DFT results

## Ta3VC4 (space group Pm-3m)
MS2 results
density of states within about 0.2 eV of the Fermi level: 0.436 states/eV per atom

## CaLiGa3 (space group I-4m2)
LDA (VWN) results
density of states within about 0.2 eV of the Fermi level: 0.356 states/eV per atom

## VMn2Si (space group P4/mmm)
TM results
density of states within about 0.2 eV of the Fermi level: 0.603 states/eV per atom
mean Fermi velocity: 2.636 10⁵ m/s
spin polarisation near the Fermi level: -85.89 %
largest spin moment on one atom: 0.672 μB

## TiWNiAl5 (space group P2), uniaxially strained by +3% along [010], zero transverse strain
DFT (PBEsol) results
density of states within about 0.2 eV of the Fermi level: 0.634 states/eV per atom
energy relative to the unstrained cell: 11.52 meV/atom
uniaxial stress, positive in tension: 8.353 GPa

## ZrFeCo4 (space group F-43m), -3.6% equibiaxial strain in (001), other strain components zero
GAM results
density of states within about 0.2 eV of the Fermi level: 0.973 states/eV per atom
spin polarisation near the Fermi level: -65.69 %
largest spin moment on one atom: 2.854 μB

## RePt3O6 (space group Cmmm)
r²SCAN+rVV10 results
density of states within about 0.2 eV of the Fermi level: 0.385 states/eV per atom

## Ta (space group Pm-3n)
optB88-vdW results
density of states within about 0.2 eV of the Fermi level: 1.055 states/eV per atom

## CeN (space group Fm-3m)
PBEsol+D3(BJ)+SOC results
density of states within about 0.2 eV of the Fermi level: 1.582 states/eV per atom
mean Fermi velocity: 1.804 10⁵ m/s

## W2Ta3Ni (space group P4/mmm), under +2.25% shear between [001] and [100]
DFT (r2SCAN) results
density of states within about 0.2 eV of the Fermi level: 0.886 states/eV per atom
energy relative to the unstrained cell: 1.752 meV/atom
shear stress: 1.564 GPa

## MoFe4Au (space group F-43m), (001) biaxial strain, ε = -2%
TM results
remark: doubtful
density of states within about 0.2 eV of the Fermi level: 0.728 states/eV per atom
spin polarisation near the Fermi level: -1.11 %
largest spin moment on one atom: 1.801 μB

## Mn2PdNiSb2 (space group R3m), +1% biaxial strain in the (0001) plane
DFT (r2SCAN) results
density of states within about 0.2 eV of the Fermi level: 0.301 states/eV per atom
spin polarisation near the Fermi level: 42.53 %
largest spin moment on one atom: 4.055 μB

## NbCo4Al3 (space group I4/mmm), +2% equibiaxial strain in (001), other strain components zero
DFT (PBEsol) results
density of states within about 0.2 eV of the Fermi level: 0.426 states/eV per atom
spin polarisation near the Fermi level: 56.80 %
largest spin moment on one atom: 0.589 μB
energy relative to the unstrained cell: 12.16 meV/atom
mean in-plane stress, positive in tension: 8.152 GPa

## Hf2W7 (space group P-3m1), -3% biaxial strain in the (0001) plane, other dimensions held
DFT (PBEsol) results
density of states within about 0.2 eV of the Fermi level: 0.527 states/eV per atom
energy relative to the unstrained cell: 59.56 meV/atom
mean in-plane stress, positive in tension: -20.56 GPa

## BeSnPSb (space group Cc), with the lattice vectors of BeSnPAs
SCAN results
density of states within about 0.2 eV of the Fermi level: 0.015 states/eV per atom

## Co3Cu (space group P-6m2), +1.6% biaxial strain in the (0001) plane, other dimensions held
DFT (LDA) results
density of states within about 0.2 eV of the Fermi level: 1.015 states/eV per atom
mean Fermi velocity: 2.689 10⁵ m/s
spin polarisation near the Fermi level: -62.57 %
largest spin moment on one atom: 1.583 μB

## Zn2GeAs3 (space group Cm)
MVS results
density of states within about 0.2 eV of the Fermi level: 0.353 states/eV per atom

## NiSiP2 (space group P-4m2), (001) biaxial strain, ε = +1%
DFT (r2SCAN) results
density of states within about 0.2 eV of the Fermi level: 0.419 states/eV per atom
mean Fermi velocity: 5.118 10⁵ m/s
energy relative to the unstrained cell: 1.398 meV/atom
mean in-plane stress, positive in tension: 1.177 GPa

## NbAg2 (space group Immm)
MS-PBEl results
density of states within about 0.2 eV of the Fermi level: 0.439 states/eV per atom
mean Fermi velocity: 4.207 10⁵ m/s

## IrSn8 (space group P-62m)
DFT (PBEsol) results
density of states within about 0.2 eV of the Fermi level: 0.487 states/eV per atom

## Ba2Zn2Sn (space group C2/c)
r²SCAN+rVV10 results
density of states within about 0.2 eV of the Fermi level: 0.599 states/eV per atom

## TaIrCu4 (space group F-43m)
rSCAN results
density of states within about 0.2 eV of the Fermi level: 0.203 states/eV per atom

## Pd5Ag2Te (space group I4mm), -1.2% [001] uniaxial strain
HISS results
density of states within about 0.2 eV of the Fermi level: 0.222 states/eV per atom
energy relative to the unstrained cell: 0.671 meV/atom
uniaxial stress, positive in tension: -1.181 GPa

## rock-salt ZrN (space group Fm-3m)
MN15-L results
density of states within about 0.2 eV of the Fermi level: 0.316 states/eV per atom
mean Fermi velocity: 10.73 10⁵ m/s

## ScHfIrCo (space group F-43m), (110) biaxial strain, ε = -2%
r²SCAN+SOC results
density of states within about 0.2 eV of the Fermi level: 0.296 states/eV per atom
largest spin moment on one atom: 1.411 μB
largest orbital moment on one atom, in size: 0.043 μB